| formula | theory | remark | result |
|---|---|---|---|
| Si–C–N glass (29 at.% Si, 35 at.% C and 36 at.% N, ρ = 2.783 g/cm³) | r2SCAN+rVV10 | a learned potential made the glass | specific heat capacity in the harmonic approximation at 100 K 0.153 J/g·K; specific heat capacity in the harmonic approximation at 150 K 0.310 J/g·K; specific heat capacity in the harmonic approximation at 200 K 0.465 J/g·K; specific heat capacity in the harmonic approximation at 250 K 0.606 J/g·K; specific heat capacity in the harmonic approximation at room temperature 0.727 J/g·K; specific heat capacity in the harmonic approximation at 400 K 0.916 J/g·K |
| Ge0.87Si0.13O2 glass | r2SCAN+rVV10 | a learned potential made the glass | specific heat capacity in the harmonic approximation at 500 K 0.639 J/g·K; specific heat capacity in the harmonic approximation at 600 K 0.669 J/g·K |
| amorphous H30B29N21Si20 at 1.978 g/cm³ | r2SCAN+rVV10 | a learned potential made the glass | specific heat capacity in the harmonic approximation at 100 K 0.262 J/g·K; specific heat capacity in the harmonic approximation at 150 K 0.451 J/g·K; specific heat capacity in the harmonic approximation at 200 K 0.637 J/g·K; specific heat capacity in the harmonic approximation at 250 K 0.809 J/g·K; specific heat capacity in the harmonic approximation at room temperature 0.962 J/g·K; specific heat capacity in the harmonic approximation at 400 K 1.21 J/g·K |
| Ge0.17Sb0.51Te0.06Se0.26 glass | r2SCAN+rVV10 | a learned potential made the glass | specific heat capacity in the harmonic approximation at 500 K 0.240 J/g·K; specific heat capacity in the harmonic approximation at 600 K 0.241 J/g·K |
| Sb0.25Te0.38Se0.37 glass | r2SCAN+rVV10 | a learned potential made the glass | specific heat capacity in the harmonic approximation at 500 K 0.228 J/g·K; specific heat capacity in the harmonic approximation at 600 K 0.229 J/g·K |
| Ga0.17As0.48Se0.35 glass | r2SCAN+rVV10 | a learned potential made the glass; the alloy has partly unmixed | specific heat capacity in the harmonic approximation at 100 K 0.222 J/g·K; specific heat capacity in the harmonic approximation at 150 K 0.270 J/g·K; specific heat capacity in the harmonic approximation at 200 K 0.293 J/g·K; specific heat capacity in the harmonic approximation at 250 K 0.306 J/g·K; specific heat capacity in the harmonic approximation at room temperature 0.313 J/g·K; specific heat capacity in the harmonic approximation at 400 K 0.320 J/g·K |
| non-crystalline Ti0.53Zr0.47 | DFT (r2SCAN) | a learned potential made the glass; some cells are partly ordered | specific heat capacity in the harmonic approximation at 100 K 0.242 J/g·K; specific heat capacity in the harmonic approximation at 150 K 0.299 J/g·K; specific heat capacity in the harmonic approximation at 200 K 0.325 J/g·K; specific heat capacity in the harmonic approximation at 250 K 0.339 J/g·K; specific heat capacity in the harmonic approximation at room temperature 0.346 J/g·K; specific heat capacity in the harmonic approximation at 400 K 0.355 J/g·K |
| non-crystalline Co0.66W0.12B0.22 | DFT (r2SCAN) | a learned potential made the glass | specific heat capacity in the harmonic approximation at 100 K 0.177 J/g·K; specific heat capacity in the harmonic approximation at 150 K 0.248 J/g·K; specific heat capacity in the harmonic approximation at 200 K 0.292 J/g·K; specific heat capacity in the harmonic approximation at 250 K 0.320 J/g·K; specific heat capacity in the harmonic approximation at room temperature 0.338 J/g·K; specific heat capacity in the harmonic approximation at 400 K 0.360 J/g·K |
| Si0.54Al0.25B0.14Ti0.07O1.805 glass | r2SCAN+rVV10 | a learned potential made the glass | specific heat capacity in the harmonic approximation at 100 K 0.271 J/g·K; specific heat capacity in the harmonic approximation at 150 K 0.426 J/g·K; specific heat capacity in the harmonic approximation at 200 K 0.556 J/g·K; specific heat capacity in the harmonic approximation at 250 K 0.666 J/g·K; specific heat capacity in the harmonic approximation at room temperature 0.757 J/g·K; specific heat capacity in the harmonic approximation at 400 K 0.895 J/g·K |
| Hf0.81Si0.1Zr0.09O2 glass | r2SCAN+rVV10 | a learned potential made the glass | specific heat capacity in the harmonic approximation at 500 K 0.352 J/g·K; specific heat capacity in the harmonic approximation at 600 K 0.364 J/g·K |
| In0.63Ga0.27Zn0.1O1.45 glass | r2SCAN+rVV10 | a learned potential made the glass | specific heat capacity in the harmonic approximation at 100 K 0.178 J/g·K; specific heat capacity in the harmonic approximation at 150 K 0.258 J/g·K; specific heat capacity in the harmonic approximation at 200 K 0.319 J/g·K; specific heat capacity in the harmonic approximation at 250 K 0.363 J/g·K; specific heat capacity in the harmonic approximation at room temperature 0.395 J/g·K; specific heat capacity in the harmonic approximation at 400 K 0.436 J/g·K |
| amorphous In85Sn8Al7 oxide | r2SCAN+rVV10 | a learned potential made the glass | specific heat capacity in the harmonic approximation at 500 K 0.430 J/g·K; specific heat capacity in the harmonic approximation at 600 K 0.442 J/g·K |
| amorphous Ta68Nb18Al14 oxide | r2SCAN+rVV10 | a learned potential made the glass | specific heat capacity in the harmonic approximation at 100 K 0.140 J/g·K; specific heat capacity in the harmonic approximation at 150 K 0.209 J/g·K; specific heat capacity in the harmonic approximation at 200 K 0.263 J/g·K; specific heat capacity in the harmonic approximation at 250 K 0.304 J/g·K; specific heat capacity in the harmonic approximation at room temperature 0.336 J/g·K; specific heat capacity in the harmonic approximation at 400 K 0.378 J/g·K |
| Al0.4Si0.3Y0.3O1.65 glass | r2SCAN+rVV10 | a learned potential made the glass | specific heat capacity in the harmonic approximation at 500 K 0.765 J/g·K; specific heat capacity in the harmonic approximation at 600 K 0.804 J/g·K |
| Sb0.09Se0.91 glass | r2SCAN+rVV10 | a learned potential made the glass | specific heat capacity in the harmonic approximation at 500 K 0.296 J/g·K; specific heat capacity in the harmonic approximation at 600 K 0.298 J/g·K |
| Si0.57Ca0.43O1.57 glass | r2SCAN+rVV10 | a learned potential made the glass | specific heat capacity in the harmonic approximation at 100 K 0.294 J/g·K; specific heat capacity in the harmonic approximation at 150 K 0.447 J/g·K; specific heat capacity in the harmonic approximation at 200 K 0.566 J/g·K; specific heat capacity in the harmonic approximation at 250 K 0.659 J/g·K; specific heat capacity in the harmonic approximation at room temperature 0.733 J/g·K; specific heat capacity in the harmonic approximation at 400 K 0.841 J/g·K |
| non-crystalline Fe0.66Hf0.16B0.18 | DFT (r2SCAN) | a learned potential made the glass | specific heat capacity in the harmonic approximation at 500 K 0.351 J/g·K; specific heat capacity in the harmonic approximation at 600 K 0.357 J/g·K |
| amorphous La55Al40Ta5 oxide | r2SCAN+rVV10 | a learned potential made the glass | specific heat capacity in the harmonic approximation at 500 K 0.469 J/g·K; specific heat capacity in the harmonic approximation at 600 K 0.484 J/g·K |
| Ag0.22Ge0.19As0.29Se0.3 glass | r2SCAN+rVV10 | a learned potential made the glass | specific heat capacity in the harmonic approximation at 500 K 0.296 J/g·K; specific heat capacity in the harmonic approximation at 600 K 0.297 J/g·K |
| Si-H glass (45 at.% H, balance Si, ρ = 2.042 g/cm³) | r2SCAN+rVV10 | a learned potential made the glass | specific heat capacity in the harmonic approximation at 500 K 1.16 J/g·K; specific heat capacity in the harmonic approximation at 600 K 1.23 J/g·K |
| Zr0.62La0.38O1.81 glass | r2SCAN+rVV10 | a learned potential made the glass | specific heat capacity in the harmonic approximation at 500 K 0.462 J/g·K; specific heat capacity in the harmonic approximation at 600 K 0.474 J/g·K |
| Nb0.45Ta0.33Hf0.22O2.39 glass | r2SCAN+rVV10 | a learned potential made the glass | specific heat capacity in the harmonic approximation at 500 K 0.417 J/g·K; specific heat capacity in the harmonic approximation at 600 K 0.432 J/g·K |
| amorphous Si66Zn34 oxide | r2SCAN+rVV10 | a learned potential made the glass | specific heat capacity in the harmonic approximation at 100 K 0.260 J/g·K; specific heat capacity in the harmonic approximation at 150 K 0.384 J/g·K; specific heat capacity in the harmonic approximation at 200 K 0.484 J/g·K; specific heat capacity in the harmonic approximation at 250 K 0.566 J/g·K; specific heat capacity in the harmonic approximation at room temperature 0.634 J/g·K; specific heat capacity in the harmonic approximation at 400 K 0.735 J/g·K |
| Bi0.58Nb0.42O1.92 glass | r2SCAN+rVV10 | a learned potential made the glass | specific heat capacity in the harmonic approximation at 500 K 0.347 J/g·K; specific heat capacity in the harmonic approximation at 600 K 0.357 J/g·K |